Calculated properties

In2PdSe6Si [P3_1]; r²SCAN; net magnetization: 0.0 μB per atom
V2O(PO4) [C2/c]; PBE0; E_form: -2.6 eV per atom
FePdPt [Cmmm]; r²SCAN; theoretical density: 13.84 g/cm3; ΔE vs. competing phases: 10 meV/atom; cohesive energy (E_coh): 5.06 eV per atom; N(EF): 0.66 per eV per atom
IrLi4O4 [P2/c]; HSE; calculated energy band gap: 1.3 eV
O3Tl2 [C2/m]; r²SCAN; theoretical density: 6.80 g/cm3; cohesive energy (E_coh): 2.94 eV per atom; vs experiment: O3Tl2 (Ia-3): density 10.2 g/cm³, cohesive energy 3.12 eV per atom (heats of formation)
Co2MgSc3 [P4/mmm]; r²SCAN; elastic shear modulus: 51 GPa; Young's modulus: 123 GPa
NiCuSi2 [P-4m2], no spin; r²SCAN; cell volume per atom: 13 Å³ per atom
AlMn8Nb4Sn3 [Pm-3m], (110) slab; r2SCAN+rVV10; surface energy per unit area: 1.8 J/m²
In2Se3Tl2 [P2_1/c], (10-2) slab; r2SCAN+rVV10; surface energy per unit area: 0.5 J/m²
titanium oxynitrate (TiO(NO3)2) [P2_1/c]; r2SCAN+rVV10; net magnetization: 0.0 μB per atom
barium manganese trioxide (BaMnO3) [P-6m2], (20-21) slab; r²SCAN (remark: may be polar); surface energy per unit area: 1.1 J/m²
CsEuF6Mg [Imma]; r2SCAN+rVV10; theoretical density: 4.83 g/cm3; ΔE vs. competing phases: 61 meV/atom; cohesive energy (E_coh): 4.87 eV per atom
Cr2CoGa [P3m1]; r²SCAN; theoretical density: 7.65 g/cm3; cohesive energy (E_coh): 3.69 eV per atom; N(EF): 0.422 per eV per atom
Cu2NiO5W [P2_1/m]; r2SCAN+U; E_form: -1.3 eV per atom
Co3Ge3Sc [C2/m]; r²SCAN; calculated energy band gap: 0.0 eV
andalusite (Al2O5Si); r²SCAN; net magnetization: 0.0 μB per atom
Ba2S5Y2 [P-1]; r²SCAN; E_form: -2.4 eV per atom
Fe24BP11 [P-62m]; r²SCAN; net magnetization: 1.1 μB per atom
GaGe3Sb [Imma], start: HSE06; G0W0@HSE06 with spin-orbit coupling; energy margin of the class assignment at the G0W0 level: 0.15 eV; signed inversion gap at the G0W0 level (negative when bands are inverted): -0.15 eV; persistent inversion energy in the single-shot GW approximation: -0.15 eV
Cu3O5Zn2 [P-1]; r²SCAN; theoretical density: 5.89 g/cm3; ΔE vs. competing phases: 59 meV/atom; cohesive energy (E_coh): 3.94 eV per atom
AgCoMoSiVZn [P-1]; r²SCAN; theoretical density: 8.38 g/cm3; ΔE vs. competing phases: 102 meV/atom; cohesive energy (E_coh): 4.23 eV per atom; N(EF): 0.55 per eV per atom
wurtzite beryllium monoxide; diffusion Monte Carlo on cohesion (with LDA's fixed nodes); E_coh (DMC): 6.11 eV per atom; vs experiment: cohesive energy 6.12 eV per atom (heats of formation)
NiScSe [Immm]; r2SCAN+rVV10; E_form: -1.2 eV per atom
W2Re10C7 [P-6m2]; r²SCAN; theoretical density: 17.92 g/cm3; ΔE vs. competing phases: 7 meV/atom; cohesive energy (E_coh): 7.71 eV per atom; N(EF): 0.21 per eV per atom
Cu2VZn [Pmma]; r²SCAN; maximum local magnetic moment: 1.79 μB; spontaneous magnetization: 0.00 T; unsigned degree of spin polarisation at EF: 0.00 %; FM stabilisation energy against the most favourable competing order: -190 meV per magnetic atom
Ag2Cu3O6 [P-1], double counting: following, bands: r2scan, kelvin: 600; r2SCAN+DMFT at 600 K, paramagnetic; gap in the paramagnetic DMFT spectral function: 0.0 eV; Sommerfeld coefficient γ per formula unit from DMFT: 15.0 mJ/(mol K²); largest persistent on-site moment along one axis in the paramagnetic DMFT solution: 0.12 μB; largest instantaneous local magnetic moment along one axis from DMFT: 0.85 μB
LiCaP [P-62m]; r²SCAN; theoretical density: 2.23 g/cm3; ΔE vs. competing phases: 7 meV/atom; cohesive energy (E_coh): 3.55 eV per atom
Ba2GeO3 [P2_1/c]; r²SCAN; theoretical density: 5.83 g/cm3; ΔE vs. competing phases: 41 meV/atom; cohesive energy (E_coh): 5.23 eV per atom
BeCdSn2As4 [I-42m], (112) surface; r2SCAN+rVV10 (remark: may be polar); surface energy per unit area: 0.9 J/m²
Dy3Mn2Si3 [Cmcm]; r²SCAN; cell volume per atom: 20 Å³ per atom
BaGe2Y [Cmcm]; r²SCAN; cell volume per atom: 28 Å³ per atom
niobyl phosphate (NbPO5) [C222_1]; r²SCAN; E_form: -2.5 eV per atom